With MACE-MPA-0 (machine-learned potential), we obtain for Nb2VFe (P4/mmm) an energy relative to the composition-weighted average of Nb3Fe and V3Fe in their P4/mmm forms of 2.856 meV atom⁻¹.
With PBEsol, we obtain for Nb3V3Fe2 (Fmmm) an energy relative to the composition-weighted average of Nb3Fe and V3Fe in their P4/mmm forms of 93.24 meV atom⁻¹.